First-principles data

With r²SCAN+rVV10, we obtain for polar orthorhombic (Pca21) HfO2 with N on 3.12% of the anion sites and compensating vacancies on 1.56% of the O sites (clamped to the polar phase's (111) plane at -2% biaxial strain, in its own lowest orientation, Hf32O61N2 cell) an effective coordination number of hafnium of 6.7, an average bond length l$_{av}$ of Hf of 2.118 angstrom, an effective coordination number of oxygen of 3.4, an average bond length l$_{av}$ of O of 2.117 angstrom, an effective coordination number of nitrogen of 3.9 and an average bond length l$_{av}$ of N of 2.112 angstrom.